Simulation summary

## CoSc2O [R-3m], -2% uniaxial strain along [0001]
HSEsol results
cell volume per atom: 13.0 Å^3/atom

## O₆TeW [P4/mmm, #123]
TPSS results
N(E) within ~0.4 eV of E_F: 0.165 states/eV per atom

## orthorhombic CKN [Pmmn, #59]
PBEsol results
Debye temperature Θ_D from the average sound velocity: 227.8 K
experiment: CKN (NaCl type, Fm-3m): Debye temperature = 123 K (from elastic constants)

## beta-Bi₂O₃, +1% biaxial strain in the (001) plane
r2SCAN results
lattice strain perpendicular to the (001) planes: -0.320 %

## gamma-Fe, -0.5% uniaxial strain along [110]
r2SCAN results
magnetic moment: 2.79 Bohr magnetons per atom
experiment: Fe (fcc, Fm-3m): saturation moment per atom = 2.5 μB (film, metastable fcc, epitaxial, high-spin, lattice constant 3.65 A)

## Cd₄Hg₂S₃Se₃ [P3m1, #156], +0.8% biaxial strain in the (0001) plane
HSE06 results
cell volume per atom: 27.7 Å^3/atom

## ordered CdS₀.₆Se₀.₄ [Immm, #71]
HSE06 results
unit cell dimension a: 3.918 Å
unit cell dimension b: 5.557 Å
c-axis length: 19.64 Å
density ρ: 6.338 g/cm³
mean nearest-neighbor separation: 2.740 Å
minimum first-shell coordination distance d_min of Cd: 2.725 Å

## GePd [F-43m, #216]
AM05 results
theoretical band gap: 0.00 eV